Simulation summary

Zr on Pb's site in galena (PbS) [Fm-3m] (with the pure elements as reservoirs) was studied in HSE06 (remark: a hybrid suits this metal reservoir poorly; not checked against measurements), where its formation energy (E<sub>F</sub> = E<sub>g</sub>/2) equals -3.27 eV, its thermodynamically stable charge state at E<sub>F</sub> = E<sub>VBM</sub> + E<sub>g</sub>/2 equals 2 e and its charge-state +2 formation energy (E<sub>F</sub> at the VB maximum) equals -4.08 eV.
Within PBEsol, the surface step with line direction [1-11] on the (110) plane of WSi<sub>2</sub> (C11b structure, unreconstructed single-layer step on the vicinal (4 3 -1) surface, 13.7 Å terraces, second-lowest-energy edge termination (PBEsol, midway chemical potentials), least-coordinated atom Si with 5 neighbours, 1 excess Si atom per period relative to bulk plus terraces) (remark: the same calculation in r2SCAN+rVV10 missed its lab check) is found to have a step energy per repeat unit at the midpoint of the pure-element chemical potential limits of 502 meV, a step energy per unit length at chemical potentials midway between the pure-element limits of 111.2 meV/Å, a step formation energy per period in the W-rich limit (μ_W of pure W) of 838 meV and a step formation energy per period in the Si-rich limit (μ_Si of pure Si) of 167 meV.